First-principles data

Crystal  Symmetry  Method  Isochoric specific heat capacity (298 K) [J/(g K)]
InPO4  Pnma  DFT-r2SCAN  0.471
CsMnAs  P4/nmm  r²SCAN+rVV10  0.275
Cu3ZnF8  P1  DFT-r2SCAN  0.627
RbIO4  I41/a  DFT-r2SCAN  0.428
Ba2Bi2Si4O13  C2/c  DFT-r2SCAN  0.365
γ-CuMoO4  P-1  DFT-r2SCAN  0.503
Na3Sc(BO3)2  P21/c  DFT-r2SCAN  0.904
K4BeP2  R-3m  r²SCAN+rVV10  0.701
Cu2In2Te3S  C2  r²SCAN+rVV10  0.247
SbBO4  I41/amd  DFT-r2SCAN  0.459